Calculated properties

Calculations on Zr11Fe4Zn9 (Cmmm, No. 65) with DFT (r2SCAN) yield a formation energy of -0.23 eV/atom.
With DFT (r2SCAN), we obtain for Tl3OsF8 (P63mc, No. 186) a formation energy of -1.99 eV/atom.
Calculations on BaMg2Ga (P4/nmm) with DFT (r2SCAN) yield a formation energy of -0.22 eV/atom.
Calculations on CeCm4O10 (I4/mmm) with DFT (r2SCAN) yield a formation energy of -3.16 eV/atom.
With r2SCAN+rVV10, we obtain for UO2(C2O4)·3H2O (P21/c, No. 14) a formation energy of -1.57 eV/atom.
Calculations on Mg2ZnSi2 (P-1, No. 2) with DFT (r2SCAN) yield a formation energy of -0.03 eV/atom.
Calculations on HgSiTe3 (C2/m, No. 12) with r2SCAN+rVV10 yield a formation energy of -0.09 eV/atom.
Calculations on Ba2PdAu (P4/mmm, No. 123) with DFT (r2SCAN) yield a formation energy of -0.66 eV/atom.
With DFT (r2SCAN), we obtain for Ta2AuAl (I4/mmm, No. 139) a formation energy of -0.26 eV/atom.
With DFT (r2SCAN), we obtain for Ti5Ga2As2 (Cmce, No. 64) a formation energy of -0.80 eV/atom.
With DFT (r2SCAN), we obtain for Ca5In2Sn (I4/mcm, No. 140) a formation energy of -0.55 eV/atom.
With r2SCAN+U, we obtain for Cs2CeNp3O12 (R-3m, No. 166) a formation energy of -2.95 eV/atom.
Calculations on C16H26N2O7 (P1) with r2SCAN+rVV10 yield a formation energy of -0.41 eV/atom.
With DFT (r2SCAN), we obtain for KNa3TcO5 (C2/m) a formation energy of -1.78 eV/atom.
With r2SCAN+rVV10, we obtain for Rb2KCu2Cl7 (I4/mmm, No. 139) a formation energy of -1.57 eV/atom.
Calculations on C7H17NO7S (P-1, No. 2) with r2SCAN+rVV10 yield a formation energy of -0.56 eV/atom.